| Crystal | Method | Remark | Thermochemical threshold energy at 0 K [eV] |
|---|---|---|---|
| the gas-phase ion-pair formation e⁻ + [LiCl]2 → LiCl⁺ + LiCl⁻ + e⁻ | ωB97M-V//ωB97X-D3(BJ) | not checked against measurements | 11.38 |
| the gas-phase ion-pair formation e⁻ + InH → In⁺ + H⁻ + e⁻ | PBE0-D3(BJ)//ωB97X-D3(BJ) | not checked against measurements | 7.60 |
| gas-phase dissociative ionization e⁻ + InMeI2 → InMeI⁺ + I + 2 e⁻ | CCSD(T)//ωB97X-D3(BJ) | not checked against measurements | 9.47 |
| gas-phase dissociative ionization e⁻ + HfCl3(StBu) → HfCl3⁺ + StBu + 2 e⁻ | PBE0-D3(BJ)//ωB97X-D3(BJ) | not checked against measurements | 11.68 |